Compound & Case & Method & Remark & Result \\
\hline
amorphous SiO2 with 4.1 OH per nm² & reaction O-H* + Ru(tmm)(CO)3 → O-Ru(CO)3(tmm·H)* (Ru(tmm)(CO)3 = tricarbonyl(trimethylenemethane)ruthenium) at a full inhibitor layer of trimethoxy(phenyl)silane (bound by SiPh(OMe)3 + H* → SiC8H11O2* + CH4O; 2.1 per nm²), 1.45 nm² cell & r2SCAN+rVV10 & one patch of a glass that a learned potential made; the slab has a lower form & atoms-in-molecules (AIM) charge of the reacting O atom at the transition state -1.55 e; atoms-in-molecules (AIM) charge of the reacting H atom at the transition state 0.14 e; atoms-in-molecules (AIM) charge of the reacting Ru atom at the transition state 0.99 e; atoms-in-molecules (AIM) charge of the reacting C atom at the transition state -0.10 e \\
amorphous Al2O3 with 7.2 OH/nm² & reaction [C2H3O2]* + Mo(CO)6 → [C2H3O2]Mo(CO)5* + CO at a full inhibitor layer of acetic acid (bound by AcOH + OH* → C2H3O2* + H2O; 5.4 per nm²), 1.11 nm² surface unit cell & r2SCAN+rVV10 & one patch of a glass that a learned potential made; the reference layer relaxed to a lower form; the slab has a lower form & atoms-in-molecules (AIM) charge of the reacting O atom at the transition state -1.26 e; atoms-in-molecules (AIM) charge of the reacting Mo atom at the transition state 1.44 e; atoms-in-molecules (AIM) charge of the reacting C atom at the transition state 1.18 e \\
amorphous HfO2 with 6.7 OH/nm² & reaction O-H* + HfCp2Me2 → O-Hf(C5H5)2Me* + CH4 (HfCp2Me2 = bis(cyclopentadienyl)dimethylhafnium) at a full inhibitor layer of trimethoxy(propyl)silane (bound by Si(nPr)(OMe)3 + H* → SiC5H13O2* + CH4O; 2.5 per nm²), less one molecule per cell,, 1.19 nm² surface unit cell & r2SCAN+rVV10 & one patch of a glass that a learned potential made & atoms-in-molecules (AIM) charge of the reacting O atom at the transition state -1.30 e; atoms-in-molecules (AIM) charge of the reacting H atom at the transition state 0.51 e; atoms-in-molecules (AIM) charge of the reacting Hf atom at the transition state 2.25 e; atoms-in-molecules (AIM) charge of the reacting C atom at the transition state -0.43 e \\
amorphous Ta2O5 with 4.7 OH/nm² & reaction O-H* + MoCl5 → O-MoCl4* + HCl at a full inhibitor layer of acetic acid (bound by AcOH + OH* → C2H3O2* + H2O; 3.9 per nm²), less one molecule per cell,, 1.27 nm² surface unit cell & r2SCAN+rVV10 & one patch of a glass that a learned potential made; the slab has a lower form & atoms-in-molecules (AIM) charge of the reacting O atom at the transition state -1.08 e; atoms-in-molecules (AIM) charge of the reacting H atom at the transition state 0.52 e; atoms-in-molecules (AIM) charge of the reacting Mo atom at the transition state 2.22 e; atoms-in-molecules (AIM) charge of the reacting Cl atom at the transition state -0.54 e \\
Ir(111) with 1.0 O/nm² on the terrace & etch step *IrO + *O → IrO2(g) (the Ir is an adatom, and takes O from the terrace), surface unit cell of 1.02 nm² & r2SCAN+rVV10 & - & atomic charge of the reacting O atom at the transition state from Bader analysis -0.78 e \\